compound; system; method; remark; classical hole-capture energy barrier from the crossing of the configuration-coordinate curves, initial charge -1 [eV]; E_b (Marcus), hole capture, q = -1 [eV]
baddeleyite-type hafnium oxide; Fe_{Hf}, overall spin moment 4 μB when the defect charge is 0, 5 μB when it is -1; r2SCAN; "the spin is unsure; the host also self-traps holes; from an extrapolated curve; such barriers missed their lab check, and real ones can be far lower"; 0.02; 0.03